When Ce center in the {Y9Sr3}[Al6Mg2](Si5Al4Ga3)O48 lattice is calculated with VASP (LDA), the lattice parameter a of the host crystal is 11.996 Å, the emitted photon energy is 2.420 eV and the vibrational linewidth at 300 K is 224 meV. We ran VASP (LDA) on Ce center in the {Ca10Y2}[Hf8](Al10Si2)O48 lattice and found that its lattice parameter a of the host crystal is 12.295 Å, its emitted photon energy is 2.747 eV and its vibrational linewidth at 300 K is 221 meV.